Calculations on Sn substituting for Pt in PtTe (R-3m) (7.14% Sn) with HSE06+D3(BJ) yield a DOS within ~0.4 eV of EF of 0.361 states/eV per atom.
Calculations on rhombohedral Zr3NbTe8 (R-3m, No. 166) with HISS yield a DOS within ~0.4 eV of EF of 0.321 states/eV per atom.
With WC, we obtain for substitutional selenium on the tellurium site (site 1 of 3) in triclinic Sc4STe5 (P-1, No. 2) (1 out of 15) a DOS within ~0.4 eV of EF of 0.267 states/eV per atom.
With PBEsol, we obtain for substitutional bismuth on the phosphorus site in cubic Cr6AlP (Pm-3, No. 200) (1 out of 4) a DOS within ~0.4 eV of EF of 0.733 states/eV per atom.